Calculated properties

Zn2TeSe in Cm, no. 8 / Stillinger-Weber (force field) / bulk modulus: 51 GPa
FeZr2Ge in P21/m, no. 11 / SevenNet-0 (machine-learned potential) / bulk modulus: 128 GPa
WO2 in Fm-3m, at 10 GPa / PBEsol / bulk modulus: 372 GPa
Mg2Ag2Ga2SeS5 in P1 / PBEsol / bulk modulus: 63 GPa
Zn4PdNi3As4 in P-43m, no. 215 / PBEsol / bulk modulus: 125 GPa
AlIn3Sb3As in Cm, no. 8 / PBEsol / bulk modulus: 48 GPa
Ga2SSe2 in Imm2, no. 44 / PET-OMat-S (machine-learned potential) / bulk modulus: 25 GPa
ThNa2Br6 in P-31m, no. 162 / BEEF-vdW / bulk modulus: 10 GPa